Computed values

pristine Ru(0001), surface Ru atom (bonded to 9 Ru, and to 2 C of the adsorbate; 0.1 Å above the adsorbate-free surface's top heavy atom; one of 2 alike) beside reacted Pt(MeCp)Me3 (split into C2H6Pt (on Ru), C6H7 (on Ru) and CH3 (on Ru)), surface concentration Γ = 0.99 nm⁻² by r2SCAN on r2SCAN+rVV10 geometries (remark: other products may be lower) → ground-state Bader charge of Ru 0.07 e, Bader charge on Ru in the core-hole state, including the charge of the hole -0.22 e, range of initial-state Ru 3d5/2 core-level shifts among like atoms (max − min) 0.06 eV